First-principles data

According to DFT (r2SCAN), MoIrPt2 (Pmm2, no. 25) has an absorptive part of the interband relative permittivity at 0.5 eV of 68, an absorptive part of the interband relative permittivity at 0.75 eV of 69, an absorptive part of the interband relative permittivity at 1 eV of 58, an absorptive part of the interband relative permittivity at 1.25 eV of 44, an absorptive part of the interband relative permittivity at 1.5 eV of 46 and an absorptive part of the interband relative permittivity at 2 eV of 46.